Simulation summary

## Sr₂In (P31m, trigonal), neutral In vacancy (V_In) (9-fold site), 27 atoms per supercell
DFT-HSE06 results
N(E) within ~0.4 eV of EF: 0.532 states/eV per atom

## Cu₅Se₂O (P2₁/m, monoclinic), I on the Se site (I_Se), 1 in every 8 substituted
DFT-PBEsol results
substitutional energy: 0.3 eV

## RbAuSeS₂ (C2/c, monoclinic), (100) surface plane, 12.1 Å thick
DFT-HSE06 results
E_vac − E_CBM: 2.9 eV

## Sc₃CoCu₂ (Cmmm, orthorhombic), (010) surface plane, 20.2 Å thick
DFT-r2SCAN results
work function Φ: 3.6 eV

## Cs2NiPo2 (Immm), (100) surface, 7.9 Å film
HISS results
calculated Eg: 0.6 eV

## Sc8RuCu2 (C2/m), (110) surface, 4.5 Å film
rev-vdW-DF2 results
calculated Eg: 0.0 eV

## ScCuB (Cmcm, orthorhombic)
DFT-r2SCAN results
volume per atom: 12 Å3/atom

## SrSc₂In₃ (P4/mmm, tetragonal), neutral Sc vacancy (V_Sc), pure-element reservoirs, 24-atom supercell
DFT-r2SCAN results
formation energy: 1.1 eV

## Al₅GaP₄As₂ (Cm, monoclinic)
DFT-PBEsol results
volume per atom: 21 Å3/atom

## MnWO4 (Cmcm), neutral Mn vacancy, 36-atom cell
DFT-r2SCAN results
remark: not the ground state
calculated maximum gap around the Fermi energy: 1.190 eV
calculated occupied-unoccupied gap: 0.000 eV

## Sc₅Se₄S (I4/m, tetragonal), (110) surface plane, 12.0 Å thick
WC results
work function Φ: 2.9 eV

## Ba2SrTiAl2O9 (P-3m1)
DFT-PBEsol results
ΔEf: -2.9 eV atom⁻¹

## SrGe₂Sb₂ (C2/m, monoclinic)
SevenNet-0 (machine-learned potential) results
isotropic shear modulus μ (Hill approximation): 8.73 GPa
Young's modulus (Voigt–Reuss–Hill average): 23.62 GPa
Poisson's ratio (Hill): 0.353
vL (polycrystal): 2.674 km/s
polycrystalline transverse sound velocity: 1.275 km/s
Debye temperature (elastic): 138.2 K

## BiSbSeTe₂, Sn on the Sb site (Sn_Sb) in a sheet, 1 in every 7 substituted
HSE12s results
remark: doubtful
E_vac − E_CBM: 4.9 eV

## AgSn₂TeSe₃ (R-3m, rhombohedral), neutral interstitial N (Nᵢ), pure-element reservoirs, 28-atom supercell
DFT-PBEsol results
formation energy: 1.5 eV

## GeSi₅C₂ (P3m1, trigonal), N on the C site (N_C) (next to 4 Si), 1 in every 8 substituted
DFT-PBEsol results
N(E) within ~0.4 eV of EF: 0.267 states/eV per atom